First-principles data

r²SCAN+U gives triclinic Li2AgMnCl6 (P1, triclinic) a site moments (Ag) of -0.27 μB and a site moments (Mn) of 4.25 μB.

r²SCAN+rVV10 gives SrUBr6 (C2/c) a site moments (U) of 1.93 μB.